Calculated properties

gas-phase reaction MoOF4 + cyclo[NHSiH2NHSiH2] → MoO(cyclo[NSiH2NHSiH2])F3 + HF, second reactant: a molecular model of a silazane ring of two Si; surface modeled: silicon nitride; ωB97M-V//ωB97X-D3(BJ) (ωB97X-V for some structures) (remark: not checked against measurements; the saddle lies below the separated products; a structure keeps a stray imaginary mode); activation enthalpy at 298 K relative to the separated reactants on the singlet surface: 15.3 kJ mol⁻¹
gas-phase reaction SiH3(iBu) → SiH2 + isobutane; CCSD(T)//PBE0-D3(BJ) (remark: the same calculation in ωB97M-V missed its lab check); H_TS − H_reactants at 298 K, single step: 286.9 kJ mol⁻¹
gas-phase reaction RhHI2 → RhI + HI; ωB97M(2)//PBE0-D3(BJ) (remark: not checked against measurements; the saddle lies below the separated products; a ground state's spin is unsure; the program warned about an electronic state; the products need a change of spin); H_TS − H_reactants at 298 K, single step: 132.6 kJ mol⁻¹
gas-phase reaction Si2H6 → SiH(SiH3) + H2; ωB97M(2)//PBE0-D3(BJ) (remark: the same calculation in ωB97M-V missed its lab check; the saddle lies below the separated products); H_TS − H_reactants at 298 K, single step: 217.2 kJ mol⁻¹
reaction AlH(CH3)2(g) + SiH4(g) → AlH(SiH3)(CH3)(g) + CH4(g); CCSD(T)//ωB97X-D3(BJ) (remark: not checked against measurements); activation enthalpy at 298 K relative to the separated reactants on the singlet surface: 136.4 kJ mol⁻¹
gas-phase reaction Si(nPr)(OMe)3 + NH3 → Si(nPr)(NH2)(OMe)2 + MeOH; r2SCAN-D4//PBE0-D3(BJ) (remark: not checked against measurements; the barrier from the reactants' complex may be much higher); ΔH^‡ at 298 K for one step, referenced to isolated reactants: 110.1 kJ mol⁻¹
the gas-phase reaction Al(CH3CH(CH2)CH3)2(hfac) → Al(CH3CH(CH2)CH3)(hfac)(CH3) + CH3CHCH2, hfac: hexafluoroacetylacetonate; rev-vdW-DF2//PBE0-D3(BJ) (remark: the same calculation in ωB97M-V missed its lab check on main-group barriers); transition-state enthalpy relative to reactants at 298 K, one step: 199.5 kJ mol⁻¹
gas-phase abstraction WH2Cp2 + H → WHCp2 + H2; r2SCAN-D4//ωB97X-D3(BJ) (remark: the same calculation in ωB97M-V missed its lab check on activation energies; strong spin-orbit coupling is left out); ΔH‡ (298 K, doublet path, vs. separated reactants): -59.4 kJ mol⁻¹
gas-phase reaction SiEt4 + HF → SiEt3F + C2H6; ωB97M(2)//PBE0-D3(BJ) (remark: not checked against measurements; the barrier from the reactants' complex may be much higher); ΔH^‡ at 298 K for one step, referenced to isolated reactants: 151.2 kJ mol⁻¹
gas-phase reaction SiCl(CH3)3 + Si(OH)2(OSiH3)2 → Si(CH3)3(OSi(OH)(OSiH3)2) + HCl, second reactant: a molecular model of a geminal silanol; surface modeled: silica; PW6B95-D3(BJ)//ωB97X-D3(BJ) (remark: not checked against measurements); activation enthalpy at 298 K relative to the separated reactants on the singlet surface: 90.1 kJ mol⁻¹
gas-phase reaction Ti(iBu)Cl3 → TiHCl3 + Me2C=CH2; r2SCAN-D4//PBE0-D3(BJ) (remark: not checked against measurements; the saddle lies below the separated products); H_TS − H_reactants at 298 K, single step: 111.6 kJ mol⁻¹
bimolecular gas-phase addition step SiH4 + MoO2Cl2 → MoO(SiH3)(OH)Cl2; CCSD(T)//ωB97X-D3(BJ) (remark: not checked against measurements; its basis overbinds saddles with such heavy atoms, so the barrier is probably too low); activation enthalpy at 298 K relative to the separated reactants on the singlet surface: 175.9 kJ mol⁻¹
gas-phase reaction TiBr4 + H2 → TiHBr3 + HBr; ωB97M(2)//PBE0-D3(BJ) (remark: not checked against measurements); ΔH^‡ at 298 K for one step, referenced to isolated reactants: 185.1 kJ mol⁻¹
the gas-phase reaction MoOF4 + cyclo[OSiH2OSiH2OSiH2] → MoO(OSiH2OSiH2OSiH2F)F3, second reactant: a molecular model of a siloxane ring of three Si; surface modeled: silica; r2SCAN-D4//ωB97X-D3(BJ) (ωB97X-V for some structures) (remark: not checked against measurements); activation enthalpy at 298 K relative to the separated reactants on the singlet surface: 20.5 kJ mol⁻¹
gas-phase reaction B(OMe)3 + H2S → B(OMe)2(SH) + MeOH; ωB97M-V//PBE0-D3(BJ) (remark: not checked against measurements; the barrier from the reactants' complex may be much higher); ΔH^‡ at 298 K for one step, referenced to isolated reactants: 117.6 kJ mol⁻¹; single-step Gibbs energy of the transition state relative to separated reactants at 298 K and 1 bar: 163 kJ mol⁻¹; single-step Gibbs energy of the transition state relative to separated reactants at 500 K and 1 bar: 193 kJ mol⁻¹; single-step Gibbs energy of the transition state relative to separated reactants at 700 K and 1 bar: 222 kJ mol⁻¹
gas-phase reaction Ru(C2H5)Cp(CO)2 + Si(NH2)4 → Ru(NHSi(NH2)3)(C2H5)(CO)2 + CpH, second reactant: a molecular model of an amino group; surface modeled: silicon nitride; PBE0-D3(BJ)//ωB97X-D3(BJ) (remark: not checked against measurements; the saddle lies below the separated products; another of the model's groups binds in the highest saddle, which may lie too low); activation enthalpy at 298 K relative to the separated reactants on the singlet surface: 79.2 kJ mol⁻¹
gas-phase reaction CH3CH(CH3)OH → CH3CHCH2 + H2O; ωB97M(2)//PBE0-D3(BJ) (remark: the same calculation in ωB97M-V missed its lab check on main-group barriers); transition-state enthalpy relative to reactants at 298 K, one step: 268.7 kJ mol⁻¹
gas-phase reaction Zr(NHiPr)(NMe2)3 → ZrH(NMe2)3 + HN=CMe2; PBE0-D3(BJ) (remark: not checked against measurements; the saddle lies below the separated products); H_TS − H_reactants at 298 K, single step: 145.8 kJ mol⁻¹; ΔS‡ (298 K, 1 bar), one step: -16 J/(mol K)
gas-phase reaction SiH3(OEt) → SiH2 + EtOH; PBE0-D3(BJ) (remark: not checked against measurements; the saddle lies below the separated products); H_TS − H_reactants at 298 K, single step: 303.2 kJ mol⁻¹; ΔS‡ (298 K, 1 bar), one step: 4 J/(mol K)
bimolecular gas-phase exchange MoBr4 + Si2H6 → MoHBr3 + SiH3SiH2Br; ωB97M-V//ωB97X-D3(BJ) (remark: not checked against measurements); activation enthalpy ΔH‡ at 298 K for the triplet pathway from isolated reactants: 91.7 kJ mol⁻¹
formation of BBr2 and SiBrCl3 from BBr3 and SiCl3 via gas-phase abstraction; PBE0-D3(BJ)//ωB97X-D3(BJ) (remark: the same calculation in ωB97M-V missed its lab check on activation energies); ΔH‡ (298 K, doublet path, vs. separated reactants): 34.7 kJ mol⁻¹
gas-phase reaction ReO3Et → ReO3H + C2H4; ωB97M-V//PBE0-D3(BJ) (remark: not checked against measurements); H_TS − H_reactants at 298 K, single step: 263.6 kJ mol⁻¹; one-step free-energy barrier, ΔG‡, at T = 298 K and p = 1 bar: 268 kJ mol⁻¹; one-step free-energy barrier, ΔG‡, at T = 500 K and p = 1 bar: 271 kJ mol⁻¹; one-step free-energy barrier, ΔG‡, at T = 700 K and p = 1 bar: 275 kJ mol⁻¹
the gas-phase ligand exchange NbI5 + SiH2Cl2 → NbClI4 + SiH2ClI; ωB97M-V//ωB97X-D3(BJ) (remark: not checked against measurements); activation enthalpy at 298 K relative to the separated reactants on the singlet surface: 71.8 kJ mol⁻¹
gas-phase reaction PBr3 + H2O → PBr2(OH) + HBr; CCSD(T)//PBE0-D3(BJ) (remark: not checked against measurements; the barrier from the reactants' complex may be much higher); ΔH^‡ at 298 K for one step, referenced to isolated reactants: 183.0 kJ mol⁻¹
gas-phase silylation Al(CH3CH(CH3)O)(CH3)2 + Si2H6 → Al(CH3CH(CH3)O)(SiH3)(CH3) + SiH3CH3; PW6B95-D3(BJ)//ωB97X-D3(BJ) (remark: not checked against measurements); activation enthalpy at 298 K relative to the separated reactants on the singlet surface: 124.8 kJ mol⁻¹
gas-phase reaction Ir(thd)(C2H4)2 + H2 → IrH(C2H4)2 + Hthd, thd: 2,2,6,6-tetramethyl-3,5-heptanedionato; PBE0-D3(BJ) (remark: not checked against measurements; the saddle lies below the separated products; oxidative addition wasn't searched); ΔH^‡ at 298 K for one step, referenced to isolated reactants: 110.3 kJ mol⁻¹; entropy change from separated reactants to the transition state of one step (298 K, 1 bar): -97 J/(mol K)
gas-phase reaction Ga(NEtMe)3 + HF → GaF(NEtMe)2 + HNEtMe; ωB97M(2)//PBE0-D3(BJ) (remark: not checked against measurements; the reactants first form a complex; the barrier from the reactants' complex may be much higher); ΔH^‡ at 298 K for one step, referenced to isolated reactants: -45.1 kJ mol⁻¹
abstraction reaction PtCl2(CO)2 + H → PtCl(CO)2 + HCl in the gas phase; PBE0-D3(BJ)//ωB97X-D3(BJ) (remark: the same calculation in ωB97M-V missed its lab check on activation energies; strong spin-orbit coupling is left out); ΔH‡ (298 K, doublet path, vs. separated reactants): -48.0 kJ mol⁻¹
the gas-phase reaction SnI4 + H2O → SnI3(OH) + HI; r2SCAN-D4//PBE0-D3(BJ) (remark: not checked against measurements; the saddle lies below the separated products; the barrier from the reactants' complex may be much higher); ΔH^‡ at 298 K for one step, referenced to isolated reactants: 73.5 kJ mol⁻¹
the gas-phase reaction Al(EtCp)(CH3)2 → AlH(CH3)2 + cyclo[C(CHCH3)CHCHCHCH]; r2SCAN+rVV10//PBE0-D3(BJ) (remark: the same calculation in ωB97M-V missed its lab check on main-group barriers; the saddle lies below the separated products; a bond opens before this saddle, over an unknown barrier); transition-state enthalpy relative to reactants at 298 K, one step: 150.2 kJ mol⁻¹
reaction Si(OCH3)4(g) + SiH4(g) → CH3OSi(OCH3)(SiH3)OCH3(g) + CH3OH(g); r2SCAN-D4//ωB97X-D3(BJ) (remark: not checked against measurements); activation enthalpy at 298 K relative to the separated reactants on the singlet surface: 240.2 kJ mol⁻¹
the gas-phase reaction ZrCl3(NHiPr) → ZrHCl3 + HN=CMe2; CCSD(T)//PBE0-D3(BJ) (remark: not checked against measurements; the saddle lies below the separated products); H_TS − H_reactants at 298 K, single step: 151.6 kJ mol⁻¹